Simulation summary

Stillinger-Weber (force field) predicts that ZnS [P3m1, no. 156] (-1% isotropic strain within the (10-10) plane) has a lowest optical phonon at the zone centre (negative if imaginary) of 25.65 cm⁻¹.
r2SCAN+D3(BJ) predicts that SeF6 [Im-3m, no. 229] (P = 8 GPa) has a lowest optical phonon at the zone centre (negative if imaginary) of -114.4 cm⁻¹.
DFT-PBEsol predicts that GaCuLaCa [F-43m, no. 216] has a lowest optical phonon at the zone centre (negative if imaginary) of 72.10 cm⁻¹, an electron-phonon coupling constant λ of 0.641 and an electrons' mean free path at 300 K of 3.712 nm.
DFT-PBEsol predicts that Rb2HgO2 [I4/mmm] has a lowest optical phonon at the zone centre (negative if imaginary) of 60.70 cm⁻¹, a mean lattice thermal conductivity at 300 K of 1.838 W/(m K), a lattice thermal conductivity across the c axis at 300 K of 1.486 W/(m K), a lattice thermal conductivity along the c axis at 300 K of 2.543 W/(m K) and a mean lattice thermal conductivity at 300 K with a single isotope of each element of 1.845 W/(m K).
DFT-PBEsol gives V2CuC [R-3m] a lowest optical phonon at the zone centre (negative if imaginary) of 103.0 cm⁻¹, a resistivity from phonons at 300 K (in the basal plane) of 29.19 μΩ cm, a resistivity from phonons at 300 K (along c) of 33.35 μΩ cm, an electron-phonon coupling constant λ of 0.483 and an electrons' mean free path at 300 K of 3.484 nm.
PET-MAD-S 1.6 (machine-learned potential) gives ZnCaF5 [C2/c, no. 15] (in the unit cell of SrZnF5) a lowest optical phonon at the zone centre (negative if imaginary) of 81.73 cm⁻¹.
r2SCAN+D3(BJ) predicts that HOF [P212121] has a lowest optical phonon at the zone centre (negative if imaginary) of 81.13 cm⁻¹.
DFT-PBEsol predicts that ZnOsNa2C6N6 [Fm-3m, no. 225] has a lowest optical phonon at the zone centre (negative if imaginary) of -95.91 cm⁻¹.
DFT-PBEsol predicts that LiCdAlTe3 [Cm] has a lowest optical phonon at the zone centre (negative if imaginary) of 35.55 cm⁻¹, a mean electronic relative permittivity of 7.065 and a long-wavelength refractive index (mean over directions) of 2.658.
PET-OMat-S (machine-learned potential) gives Cd3MgSSe3 [R3m, no. 160] (-1% isotropic strain within the (0001) plane) a lowest optical phonon at the zone centre (negative if imaginary) of 29.59 cm⁻¹.
PET-OMAD-S (machine-learned potential) predicts that AuBa2P [R-3m, no. 166] has a lowest optical phonon at the zone centre (negative if imaginary) of 57.42 cm⁻¹, a mean lattice thermal conductivity at 300 K of 1.217 W/(m K), a lattice thermal conductivity across the c axis at 300 K of 1.301 W/(m K), a lattice thermal conductivity along the c axis at 300 K of 1.051 W/(m K) and a mean lattice thermal conductivity at 300 K with a single isotope of each element of 1.218 W/(m K).
PET-MAD-S 1.6 (machine-learned potential) predicts that Mo4TaSc [F-43m, no. 216] has a lowest optical phonon at the zone centre (negative if imaginary) of 142.6 cm⁻¹.
DFT-PBEsol gives CuInNO [Pmc21] a lowest optical phonon at the zone centre (negative if imaginary) of 60.45 cm⁻¹.
GFN1-xTB (tight binding) gives AlGa4BP6 [P3m1, no. 156] a lowest optical phonon at the zone centre (negative if imaginary) of 47.07 cm⁻¹.
DFT-PBEsol predicts that Nb2Pt [I4/mcm] (+0.8% biaxial strain in the (001) plane) has a lowest optical phonon at the zone centre (negative if imaginary) of 86.76 cm⁻¹.
DFT-HSE06 predicts that ordered Zn0.5Hg0.5Te [P3m1, no. 156] has a lowest optical phonon at the zone centre (negative if imaginary) of 20.62 cm⁻¹.